formula & functional & remark & ΔE_seg (reference: most stable solute site in bulk Rh, negative = segregation favored) [eV] \\
\hline
intergranular diffusion of Li along the Σ5 (210)[001] symmetrical tilt boundary in fcc Rh & RPBE & the same calculation in r2SCAN missed its lab check & -0.24 \\